Calculations on Sr5CaSn2O2 (I4/mmm) with vdW-DF2 yield a V/N of 28 Å³/atom.

With r2SCAN meta-GGA, we obtain for Sn5Ge4Si (Imm2) (+1.5% shear strain between [001] and [100]) an average nearest-neighbor distance of 2.611 angstrom, a smallest first-neighbour distance of tin of 2.639 angstrom and a longest Sn–neighbour distance in the first coordination sphere of 2.786 angstrom.

With PET-MAD-S 1.6 (machine-learned potential), we obtain for CdZn4Se5 (R3m) ((0001) plane strained biaxially by -0.75%) a V/N of 24 Å³/atom.

With r2SCAN+D3(BJ), we obtain for CsH2As (Amm2) an average ε_∞ of 3.840 and a mean long-wavelength refractive index of 1.960.

With DFT-LDA, we obtain for elpasolite K2LiAlH6 (at 3 GPa) a wavenumber of the lowest-lying optical phonon at the Brillouin zone centre (negative if imaginary) of 179.0 cm^-1, an average ε_∞ of 3.900, a mean long-wavelength refractive index of 1.975 and a double refraction (n_e − n_o) of 0.000.

Calculations on BaZnPH (P3m1) with AM05 yield an E_form of -0.7 eV atom⁻¹.

Calculations on InAl2GaP2Sb2 (Pm) with DFT (PBEsol) yield a computed lowest direct bandgap of 0.161 eV.

With BLYP, we obtain for Pb4GeSn3 (P-43m) a bulk modulus of 26 GPa.

Calculations on Na2ZnSnS4 (I-42m) with PET-OMat-S (machine-learned potential) yield a shear modulus (VRH average) of 8.55 GPa, a Hill Young's modulus E_H of 23.79 GPa, a c11 of 42.12 GPa, a c12 of 38.02 GPa, a c13 of 26.63 GPa and a c33 of 62.24 GPa.

With vdW-DF-cx, we obtain for HfPd (Pmma) an electronic DOS in a window of about ±0.2 eV centered on the Fermi energy of 0.981 states/eV per atom and an average v_F of 4.024 10⁵ m/s.

With HSE06 hybrid DFT, we obtain for KFeO3 (R3) a V/N of 13 Å³/atom.

With DFT (PBEsol), we obtain for C3Si5 (R3m) a wavenumber of the lowest-lying optical phonon at the Brillouin zone centre (negative if imaginary) of 98.81 cm^-1.

Calculations on BaCaMo4O8 (Amm2) (uniaxial strain ∥ [001]: +3.6%, transverse dimensions constant) with HISS+SOC yield an electronic DOS in a window of about ±0.4 eV centered on the Fermi energy of 0.205 states/eV per atom.

Calculations on GaAl4N5 (I4/m) with WC yield a reciprocal of the direction-averaged inverse hole effective mass of 0.634 mₑ.

Calculations on BaRhSnGe2 (I4mm) (on the lattice of BaNiSnGe2) with r2SCAN meta-GGA yield an ab-plane electron-phonon resistivity at 300 K of 22.79 μΩ cm, a phonon-limited resistivity along the c axis at 300 K of 19.72 μΩ cm, an electron-phonon coupling strength λ of 0.348 and an electron mean free path (EMFP) at 300 K of 10.24 nm.

Calculations on InGaS2 (P3m1) with LDA (VWN) yield a reciprocal of the direction-averaged inverse hole effective mass of 0.299 mₑ.

Calculations on ScTaO4 (C2/m) with HSE06 hybrid DFT yield an E_form of -3.3 eV atom⁻¹.

With r2SCAN meta-GGA, we obtain for β-Be3N2 (+2.4% biaxial (0001) strain at constant perpendicular cell length) (remark: without LO-TO splitting) a highest-frequency Γ mode without LO–TO splitting of 1116 cm^-1.

In experiments on unstrained CdO (rock salt, Fm-3m), the smallest direct gap is 2.3 eV. With HSE06 hybrid DFT, we obtain for wurtzite CdO (uniaxially strained by +1% along [1-100]) a computed lowest direct bandgap of 0.874 eV.

With r2SCAN meta-GGA, we obtain for Zr3Si3N8 (R-3m) an effective mass of electrons of 0.52 mₑ.

With revM11, we obtain for Ca2MgAsSb (Cmc21) a computed lowest direct bandgap of 6.333 eV.

With HSE06 hybrid DFT, we obtain for AlSe (Fm-3m) (remark: without LO-TO splitting) a highest-frequency Γ mode without LO–TO splitting of 122 cm^-1.

Calculations on Cs2SrCdCl6 (Fm-3m) (+1.6% biaxial strain in the (110) plane, other dimensions held) with DD-PBE0 yield a computed electronic band gap of 7.3 eV.

With HSE06+D3(BJ), we obtain for BiAsTe (C2/m) (at 1 GPa) a V/N of 29 Å³/atom.